{"formula": "CGe3PbSi3", "sg": "Pmm2", "xc": "HSE", "ΔE_f [eV per atom]": 0.3}
{"formula": "PtSe8Ti3", "sg": "P-3m1", "case": "same cell size and shape as Hf3PtSe8", "xc": "r²SCAN+D3(BJ)", "mean NN distance [angstrom]": 2.578, "avg. NN distance at the Ti site (6 neighbors) [angstrom]": 2.598}
{"formula": "NbNi6Ga", "sg": "P4/mmm", "xc": "GGA-PBEsol", "density of states within about 0.2 eV of the Fermi energy [states/eV per atom]": 0.220, "Voigt–Reuss–Hill shear modulus [GPa]": 105.2, "Young's modulus (Voigt–Reuss–Hill average) [GPa]": 272.3, "elastic stiffness c11 [GPa]": 322.0, "elastic stiffness c12 [GPa]": 168.8, "elastic stiffness c13 [GPa]": 173.6}
{"formula": "CSi", "sg": "P-6m2", "xc": "r²SCAN+rVV10", "lattice constant a [angstrom]": 3.079, "lattice constant c [angstrom]": 6.827, "ρ [g/cc]": 2.376, "mean NN distance [angstrom]": 1.778, "minimum distance from C to its nearest neighbors [angstrom]": 1.778, "d_max from C to its first coordination shell [angstrom]": 1.778, "experiment": "CSi (α, P63mc): density 3.2 g/cm³ (ceramic, sintered)"}
{"formula": "InRh4V4Zn3", "sg": "I4mm", "xc": "optPBE-vdW", "remark": "doubtful: it relaxed to a cell whose proportions differ from the given one's by over 8%", "volume per atom [Å³ per atom]": 15}
{"formula": "I4Na2Pb", "sg": "Cmmm", "case": "+2.4% (001) biaxial strain, out-of-plane dimension fixed", "xc": "DD-RSH-CAM", "calculated electronic band gap [eV]": 4.6}
{"formula": "CaInLiLu", "sg": "F-43m", "xc": "GGA-PBEsol", "elastic stiffness c44 [GPa]": 40.94, "ν_H": 0.227, "v_L (polycrystal) [km/s]": 3.785, "polycrystalline transverse sound velocity [km/s]": 2.251, "Debye temperature from elastic constants [K]": 253.2}
{"formula": "Al2V2Zr", "sg": "P4/mbm", "xc": "r²SCAN", "ΔE_f [eV per atom]": -0.2}
{"formula": "SrMgAuAg", "sg": "R3m", "xc": "GGA-PBEsol", "bulk modulus [GPa]": 43}
{"formula": "Hf3RuZn2", "sg": "P4/mmm", "xc": "GGA-PBEsol", "density of states within about 0.2 eV of the Fermi energy [states/eV per atom]": 0.367, "Voigt–Reuss–Hill shear modulus [GPa]": 64.99, "Young's modulus (Voigt–Reuss–Hill average) [GPa]": 170.3, "elastic stiffness c11 [GPa]": 226.6, "elastic stiffness c12 [GPa]": 116.5, "elastic stiffness c13 [GPa]": 121.4}
{"formula": "Cd4SSeTe2", "sg": "Cm", "xc": "r²SCAN+D3(BJ)-ATM", "volume per atom [Å³ per atom]": 31}
{"formula": "H6Li2Pt", "sg": "Fm-3m", "case": "+3.6% isotropic strain within the (001) plane", "xc": "r²SCAN", "lowest Γ-point phonon frequency excluding acoustic modes (imaginary reported as negative) [cm⁻¹]": -138.9, "ε_∞ (isotropic average)": 3.721, "directionally averaged long-wavelength refractive index": 1.929, "birefringence Δn (n_e − n_o)": -0.002}
{"formula": "LiNbO3-type O3TiZn", "case": "-0.8% [1-100] uniaxial strain", "xc": "r²SCAN", "total energy per atom referenced to zero strain [meV per atom]": 0.491, "uniaxial tensile stress (negative in compression) [GPa]": -1.926}
{"formula": "Cu2FePd", "sg": "P4mm", "case": "+2% [100] uniaxial strain", "xc": "LDA", "total magnetic moment per atom [μ_B/atom]": 0.7}
{"formula": "InSbSeTe2", "sg": "C2/m", "case": "same cell size and shape as BiSbSeTe2", "xc": "HSE06+D3(BJ)", "calculated electronic band gap [eV]": 0.3}
{"formula": "Cd3Sn", "sg": "Pm-3m", "xc": "HSE", "bulk modulus [GPa]": 49}
{"formula": "tetragonal MnN", "case": "+1.6% isotropic strain within the (001) plane", "xc": "GGA-PBEsol", "density of states within about 0.4 eV of the Fermi energy [states/eV per atom]": 0.500, "maximum zone-centre phonon frequency ω_max of the modelled cell [cm⁻¹]": 541.6, "largest local magnetic moment (spin contribution) [Bohr magnetons]": 2.818, "total energy per atom referenced to zero strain [meV per atom]": 6.714, "⟨σ_∥⟩ (tension positive) [GPa]": 7.437, "experiment": "unstrained MnN (θ, tetragonally distorted rocksalt, I4/mmm): ordered moment 3.3 μB (for Mn, 298 K, neutron powder diffraction)"}
{"formula": "CdPbSSe", "sg": "R3m", "xc": "mBEEF", "remark": "doubtful: it includes the strain energy of another functional's geometry", "ΔE_f [eV per atom]": -0.5}
{"formula": "Cr2NNiPt", "sg": "P4/mmm", "xc": "r²SCAN+rVV10", "remark": "doubtful: it includes the strain energy of another functional's geometry", "energy of mixing ΔE_mix (reference states: Ni3PtN and Cr3PtN, both in space group Pm-3m) [meV per atom]": -170.7}
{"formula": "ordered Sn0.4Si0.6", "sg": "R-3m", "xc": "PET-OMAD-S (machine-learned potential)", "volume per atom [Å³ per atom]": 25}
{"formula": "CaYIr4", "sg": "F-43m", "case": "+2% biaxial strain in the (001) plane", "xc": "PET-OMat-S (machine-learned potential)", "volume per atom [Å³ per atom]": 18}
{"formula": "CdIn4Sb4S", "sg": "R3m", "xc": "PET-OMAD-S (machine-learned potential)", "ΔE_f [eV per atom]": -0.2}
{"formula": "NiV4", "sg": "C2/m", "case": "same cell size and shape as V4Rh", "xc": "MACE-MPA-0 (machine-learned potential)", "lowest Γ-point phonon frequency excluding acoustic modes (imaginary reported as negative) [cm⁻¹]": 89.07}
{"formula": "KAsF4", "sg": "C2", "case": "+0.75% biaxial strain in the (001) plane", "xc": "r²SCAN+D3(BJ)-ATM", "remark": "without LO-TO splitting", "highest phonon wavenumber at q = 0 (without LO–TO splitting) [cm⁻¹]": 618}
{"formula": "Ag2MgSiTe4", "sg": "I-42m", "xc": "r²SCAN", "directionally averaged hole effective mass (harmonic mean) [m₀]": 0.286}
{"formula": "In2GaSbAs2", "sg": "I-4m2", "xc": "GGA-PBEsol", "remark": "without LO-TO splitting", "highest phonon wavenumber at q = 0 (without LO–TO splitting) [cm⁻¹]": 228}
{"formula": "Cu3La2O6Y", "sg": "C2/m", "xc": "r²SCAN", "ΔE_f [eV per atom]": -2.5}
{"formula": "TiIr6Rh", "sg": "Fm-3m", "xc": "MS-B86bl", "volume per atom [Å³ per atom]": 14}
{"formula": "PtSe6SnTi", "sg": "P312", "xc": "PBEsol+DMFT", "maximum PM-phase persistent d-shell moment [Bohr magnetons]": 0.064, "maximum equal-time d-shell moment [Bohr magnetons]": 1.419}
{"formula": "BNb2Ru6", "sg": "Fm-3m", "xc": "rVV10", "density of states within about 0.2 eV of the Fermi energy [states/eV per atom]": 0.740}
{"formula": "CuGaNiSr", "sg": "R3m", "xc": "GGA-PBEsol", "lowest Γ-point phonon frequency excluding acoustic modes (imaginary reported as negative) [cm⁻¹]": 70.03, "basal-plane resistivity due to electron-phonon scattering at room temperature [micro-ohm cm]": 8.549, "c-axis resistivity due to electron-phonon scattering at room temperature [micro-ohm cm]": 42.80, "λ_e-ph": 0.319, "mean free path of electrons at room temperature [nm]": 10.04}
{"formula": "CuV3", "sg": "Cmmm", "xc": "HSEsol", "lowest Γ-point phonon frequency excluding acoustic modes (imaginary reported as negative) [cm⁻¹]": 83.30}